Computed values

We ran r2SCAN+rVV10 on a tantalum atom occupying a scandium lattice site (TaSc) in tetragonal Sc2ZrCo3 [P4/mmm] (1 in 8) (remark: doubtful) and found that its total magnetic moment per cell is 7.138 μ_B.